We ran DFT-r2SCAN on CsAuTl (P21/c) and found that its plasma frequency is 2.00 eV, its square root of the mean-square Fermi velocity is 3.42 ×10⁵ m/s, its ρλ is 45.0 ×10⁻¹⁶ Ω m², its smallest principal plasma frequency is 1.62 eV, its maximum Drude plasma frequency is 2.31 eV and its resistivity scaling figure of merit ρλ for the best axis is 35.2 ×10⁻¹⁶ Ω m².
We ran DFT-r2SCAN on Zr2Ru5SiB2 (P4/mbm) and found that its plasma frequency is 3.39 eV, its square root of the mean-square Fermi velocity is 4.15 ×10⁵ m/s, its ρλ is 19.7 ×10⁻¹⁶ Ω m², its smallest principal plasma frequency is 2.29 eV, its maximum Drude plasma frequency is 4.90 eV and its resistivity scaling figure of merit ρλ for the best axis is 10.7 ×10⁻¹⁶ Ω m².
We ran DFT-r2SCAN on ordered TiIn0.75Ga0.25 (P4/mmm) and found that its plasma frequency is 2.96 eV, its square root of the mean-square Fermi velocity is 3.39 ×10⁵ m/s, its ρλ is 20.9 ×10⁻¹⁶ Ω m², its smallest principal plasma frequency is 1.62 eV, its maximum Drude plasma frequency is 3.44 eV and its resistivity scaling figure of merit ρλ for the best axis is 15.2 ×10⁻¹⁶ Ω m².
We ran DFT-r2SCAN on Zr3NbN4 (R-3m) and found that its plasma frequency is 7.27 eV, its square root of the mean-square Fermi velocity is 8.19 ×10⁵ m/s, its ρλ is 8.05 ×10⁻¹⁶ Ω m², its smallest principal plasma frequency is 6.48 eV, its maximum Drude plasma frequency is 7.63 eV and its resistivity scaling figure of merit ρλ for the best axis is 7.24 ×10⁻¹⁶ Ω m².